Ba2GeIn3Zn4 [P-4m2, tetragonal] by r²SCAN => width of the photon-energy range with hyperbolic dispersion 0.00 eV, interband ε2 averaged over 800–2500 nm 31
CuTi3 [P4/mmm, tetragonal] by r²SCAN => width of the photon-energy range with hyperbolic dispersion 0.00 eV, interband ε2 averaged over 800–2500 nm 49
CaEuPd4Tl2 [P-6m2, hexagonal] by r²SCAN => width of the photon-energy range with hyperbolic dispersion 0.00 eV, interband ε2 averaged over 800–2500 nm 37
CaZn [Pnma, orthorhombic] by r²SCAN => width of the photon-energy range with hyperbolic dispersion 0.00 eV, interband ε2 averaged over 800–2500 nm 31
MgSn2 [Fddd, orthorhombic] by r²SCAN => width of the photon-energy range with hyperbolic dispersion 0.00 eV, interband ε2 averaged over 800–2500 nm 78
AgZn2 [C2/m, monoclinic] by r²SCAN => width of the photon-energy range with hyperbolic dispersion 0.00 eV, interband ε2 averaged over 800–2500 nm 21
Nb13Ru3 [Amm2] by r²SCAN => width of the photon-energy range with hyperbolic dispersion 0.00 eV, interband ε2 averaged over 800–2500 nm 58
Cd2Gd [P6/mmm, hexagonal] by r²SCAN => width of the photon-energy range with hyperbolic dispersion 0.00 eV, interband ε2 averaged over 800–2500 nm 28
Au5CuMg6 [Cmmm, orthorhombic] by r²SCAN => width of the photon-energy range with hyperbolic dispersion 0.00 eV, interband ε2 averaged over 800–2500 nm 27
Ba2GeSi3 [Fmmm, orthorhombic] by r²SCAN => width of the photon-energy range with hyperbolic dispersion 0.14 eV, interband ε2 averaged over 800–2500 nm 30
Ni3TiZn2 [P4/mmm, tetragonal] by r²SCAN => width of the photon-energy range with hyperbolic dispersion 0.00 eV, interband ε2 averaged over 800–2500 nm 41
KLi6O6Zr [R-3m, rhombohedral] by r²SCAN => width of the photon-energy range with hyperbolic dispersion 0.10 eV, interband ε2 averaged over 800–2500 nm 3.2
MnGa2AsO8 [Cmmm] by r²SCAN+U => width of the photon-energy range with hyperbolic dispersion 0.00 eV, interband ε2 averaged over 800–2500 nm 2.3
HoNi2B2 [C2/c] by r²SCAN => width of the photon-energy range with hyperbolic dispersion 0.00 eV, interband ε2 averaged over 800–2500 nm 33
BaPd2InSb [P4/nmm] by r²SCAN+rVV10 => width of the photon-energy range with hyperbolic dispersion 0.00 eV, interband ε2 averaged over 800–2500 nm 37
AlGe3Ni4Y2 [P-4m2, tetragonal] by r²SCAN => width of the photon-energy range with hyperbolic dispersion 0.00 eV, interband ε2 averaged over 800–2500 nm 30
CaIn5Rh2 [Immm, orthorhombic] by r²SCAN => width of the photon-energy range with hyperbolic dispersion 0.00 eV, interband ε2 averaged over 800–2500 nm 40
AgMg2Pd2Zn5 [P4/mbm, tetragonal] by r²SCAN => width of the photon-energy range with hyperbolic dispersion 0.00 eV, interband ε2 averaged over 800–2500 nm 61
Cu2MgZn6 [Immm, orthorhombic] by r²SCAN => width of the photon-energy range with hyperbolic dispersion 0.00 eV, interband ε2 averaged over 800–2500 nm 39
BaPdSr [Imma, orthorhombic] by r²SCAN => width of the photon-energy range with hyperbolic dispersion 0.00 eV, interband ε2 averaged over 800–2500 nm 23
AlGa3Sr2 [P-6m2, hexagonal] by r²SCAN => width of the photon-energy range with hyperbolic dispersion 0.00 eV, interband ε2 averaged over 800–2500 nm 17
Ni7Y2Zn3 [P2/m, monoclinic] by r²SCAN => width of the photon-energy range with hyperbolic dispersion 0.00 eV, interband ε2 averaged over 800–2500 nm 48
Al5Sc [Cmmm, orthorhombic] by r²SCAN => width of the photon-energy range with hyperbolic dispersion 0.00 eV, interband ε2 averaged over 800–2500 nm 57
NiPtZn3 [C2/c, monoclinic] by r²SCAN => width of the photon-energy range with hyperbolic dispersion 0.00 eV, interband ε2 averaged over 800–2500 nm 29